At the SG4 level, CaTaN2 (R-3m) shows a density of states within about 0.2 eV of the Fermi energy of 0.314 states/eV per atom, a mean Fermi speed of 6.073 10⁵ m/s, a Drude plasma energy ħω_p averaged over directions of 5.453 eV, a free-carrier plasma energy in the ab plane of 6.005 eV, an ω<sub>p</sub> ∥ c of 4.135 eV and a product of resistivity and electron mean free path, averaged over directions of 11.29 10⁻¹⁶ Ω m².
At the PBEsol level, Sc<sub>3</sub>Bi<sub>2</sub>S (Immm) shows a density of states within about 0.2 eV of the Fermi energy of 0.453 states/eV per atom, a G<sub>VRH</sub> of 38.72 GPa, an E<sub>Hill</sub> of 99.00 GPa, a ν<sub>VRH</sub> of 0.278, a longitudinal wave velocity of the polycrystalline aggregate of 4.235 km s⁻¹ and an isotropic aggregate V<sub>S</sub> of 2.348 km s⁻¹.
According to PBEsol, Ag<sub>3</sub>In (P6<sub>3</sub>/mmc) has a density of states within about 0.2 eV of the Fermi energy of 0.297 states/eV per atom.
According to vdW-DF3-opt1, YAlSn (P-6m2) has a density of states within about 0.2 eV of the Fermi energy of 0.203 states/eV per atom and a mean Fermi speed of 4.431 10⁵ m/s.
According to PBEsol, In<sub>4</sub>NP<sub>3</sub> (R3m) (biaxial ε<sub>∥</sub> = +1%, (0001) plane) (remark: doubtful: the average over energy may be far from the value at the Fermi level itself, and can even change the other way) has a density of states within about 0.2 eV of the Fermi energy of 0.060 states/eV per atom.
According to rev-vdW-DF2, CuSc2InN (P4/mmm) has a density of states within about 0.2 eV of the Fermi energy of 0.490 states/eV per atom.
At the r2SCAN+SOC level, CaAuAl (P-62m) shows a density of states within about 0.2 eV of the Fermi energy of 0.501 states/eV per atom.
According to LDA (VWN), CaLaCu<sub>4</sub> (Imm2) has a density of states within about 0.2 eV of the Fermi energy of 0.564 states/eV per atom.